When a neutral vacancy on the Ca sublattice (V_Ca) in Ba3Ca in Fm-3m (32-atom cell, Ba-rich) is calculated with PBEsol, the formation energy is 1.07 eV.

When a neutral vacancy on the O sublattice (V_O) (4-fold site) in K2Pb2Ge2O7 in P-3 (26-atom cell, from the pure elements) is calculated with LDA, the formation energy is 3.71 eV.

When a neutral Al vacancy in Mg3Pd4Al in I4/mmm (32-atom cell, from the pure elements) is calculated with MACE-MPA-0 (machine-learned potential), the formation energy is 2.51 eV.

When a neutral Mn-on-Cu antisite in CuMnSeTe in Cm (32-atom cell, from the pure elements) is calculated with r²SCAN, the formation energy is -1.00 eV.

When a neutral Pd interstitial in LaPd4P2 in P42/mnm (28-atom cell, from the pure elements) is calculated with HSE06 (remark: doubtful: it includes the strain energy of another functional's geometry), the formation energy is 1.72 eV.

When neutral antisite Bi on the Pt sublattice (Bi_Pt) (11-fold site) in Pt5SiBi in P4/mmm (28-atom cell, from the pure elements) is calculated with r²SCAN, the formation energy is 2.34 eV.

We ran PBEsol on a neutral vacancy on the O sublattice (V_O) (site 6 of 7) in Rb2Ti6O13 in C2/m (42-atom cell, from the pure elements) and found that its formation energy is 5.40 eV.

When neutral antisite Ag on the Pt sublattice (Ag_Pt) (site 3 of 3) in Pt5AgZn4 in P4/mmm (40-atom cell, from the pure elements) is calculated with PBEsol, the formation energy is 0.24 eV.

When a neutral vacancy on the S sublattice (V_S) in LaCu2Bi2S2O4 in I4/mmm (33-atom cell, from the pure elements) is calculated with r2SCAN+D3(BJ)-ATM, the formation energy is 1.71 eV.

We ran r²SCAN on a neutral Al vacancy (site 3 of 4) in Sc3InAl4N8 in Pm (48-atom cell, from the pure elements) and found that its formation energy is 9.01 eV.

We ran OFR2 on neutral antisite Ti on the Ta sublattice (Ti_Ta) (site 3 of 3) in Ta3TiC3Si in Cm (24-atom cell, from the pure elements) (remark: doubtful: it includes the strain energy of another functional's geometry) and found that its formation energy is -0.58 eV.

When neutral interstitial Pt (Pt_i) in SrPt2O6 in P-31m (27-atom cell, from the pure elements) is calculated with r²SCAN, the formation energy is -1.87 eV.

We ran r²SCAN on a neutral vacancy on the Mg sublattice (V_Mg) in BaSrMg4 in F-43m (24-atom cell, from the pure elements) and found that its formation energy is 0.98 eV.

We ran r²SCAN on neutral antisite In on the Ag sublattice (In_Ag) in SrAg4In8 in C2/m (26-atom cell, from the pure elements) and found that its formation energy is 0.51 eV.

We ran MACE-MPA-0 (machine-learned potential) on neutral antisite Pd on the Hf sublattice (Pd_Hf) in MgHf2Pd9 in P4/mmm (24-atom cell, from the pure elements) and found that its formation energy is 3.62 eV.

We ran PBEsol on neutral antisite Ge on the Sn sublattice (Ge_Sn) in SnGe3Te4 in R3m (32-atom cell, from the pure elements) and found that its formation energy is 0.19 eV.

We ran PET-OMat-S (machine-learned potential) on a neutral vacancy on the Zr sublattice (V_Zr) (4-fold site) in Zr4GaC2 in Cmcm (42-atom cell, from the pure elements) and found that its formation energy is 5.61 eV.

When a neutral O vacancy (site 7 of 8) in HfTa2TiO8 in Cm (36-atom cell, from the pure elements) is calculated with SevenNet-0 (machine-learned potential), the formation energy is 5.78 eV.

When a neutral Se vacancy (site 5 of 8) in ZrSn4S2Se8 in P1 (30-atom cell, from the pure elements) is calculated with HSE06+D3(BJ) (remark: doubtful: it includes the strain energy of another functional's geometry), the formation energy is 2.82 eV.

We ran optB88-vdW on neutral antisite Pt on the Se sublattice (Pt_Se) (next to 3 Sn) in SnPtSe4 in P-3m1 (24-atom cell, from the pure elements) (remark: doubtful: it includes the strain energy of another functional's geometry) and found that its formation energy is 0.85 eV.

When a neutral vacancy on the N sublattice (V_N) (site 1 of 3) in InAl2N3 in Cc (36-atom cell, from the pure elements) is calculated with HSE06 (remark: doubtful: it includes the strain energy of another functional's geometry), the formation energy is 3.82 eV.

When a neutral vacancy on the C sublattice (V_C) (site 1 of 2) in Ti6TaSiC4 in P-6m2 (48-atom cell, from the pure elements) is calculated with PBEsol, the formation energy is 2.28 eV.

When a neutral O interstitial in In3Al3P4Sb2 in P1 (24-atom cell, from the pure elements) is calculated with HSE06 (remark: doubtful: it includes the strain energy of another functional's geometry), the formation energy is -1.63 eV.

We ran HSE06 on a neutral vacancy on the Ta sublattice (V_Ta) (next to 6 Ir, 5 Si, 2 Ta and 2 Zr) in ZrTa3Ir4Si4 in Pm (24-atom cell, from the pure elements) (remark: doubtful: it includes the strain energy of another functional's geometry) and found that its formation energy is 3.54 eV.

When neutral H in an interstitial position (H_i) in Au5In3 in Cmcm (32-atom cell, Au-rich) is calculated with vdW-DF-cx (remark: doubtful: it includes the strain energy of another functional's geometry), the formation energy is 0.44 eV.

We ran r²SCAN on a neutral O vacancy in Zr4C2NO in R-3m (32-atom cell, from the pure elements) and found that its formation energy is 5.09 eV.

When a neutral vacancy on the Cr sublattice (V_Cr) in CrCuAl2 in P4/mmm (32-atom cell, from the pure elements) is calculated with optB88-vdW (remark: doubtful: it includes the strain energy of another functional's geometry), the formation energy is -0.20 eV.

We ran rev-vdW-DF2 on a neutral vacancy on the Mn sublattice (V_Mn) in MnBr2 in P63mc (24-atom cell, Br-rich) and found that its formation energy is -1.15 eV.

We ran MACE-MPA-0 (machine-learned potential) on a neutral vacancy on the Pt sublattice (V_Pt) (site 1 of 3) in Sr2Pt4Ga3Sn in P-4m2 (30-atom cell, from the pure elements) and found that its formation energy is 1.31 eV.

We ran HSE06 on a neutral vacancy on the I sublattice (V_I) (site 3 of 4) in Cs2HgI4 in P21 (28-atom cell, from the pure elements) (remark: doubtful: it includes the strain energy of another functional's geometry) and found that its formation energy is 2.31 eV.

We ran r²SCAN on a neutral As vacancy in AsP3 in R3 (36-atom cell, P-rich) and found that its formation energy is 2.59 eV.

We ran SG4 on neutral interstitial Ag (Ag_i) in Rb2PdAgF6 in I4/mmm (30-atom cell, from the pure elements) (remark: doubtful: it includes the strain energy of another functional's geometry) and found that its formation energy is 2.45 eV.